Computed values

Within LDA, B1 MgO with 3 substitutional Be on the Mg sublattice per 16-formula-unit supercell (one quasi-random cell, stress-free, space group P1, pseudocubic axes a ≤ b ≤ c) (remark: the same calculation in r2SCAN+rVV10 missed its lab check) is found to have a soft-mode share of the ionic permittivity along a of 0.10, a soft-mode share of the ionic permittivity along b of 0.21 and a soft-mode share of the ionic permittivity along c of 0.11.
perovskite-type BaTiO3 ((001) film at 0% biaxial strain, space group R3m, pseudocubic axes a ≤ b) was studied in r2SCAN+rVV10 (remark: this method missed its lab check; the cell is polar, so this may be a frozen ferroelectric's response; r2SCAN+rVV10 missed a lab check of how strain shifts anatase's soft mode), where its soft-mode share of the ionic permittivity along a equals 0.23 and its soft-mode share of the ionic permittivity along b equals 0.23.